Calculated properties

compound	symmetry	system	functional	ΔE_PBE relative to the trial's reported lower-energy structure [meV/atom]
hexagonal LaNiIn	P-62m	compare: structure	PBE against the same structure	18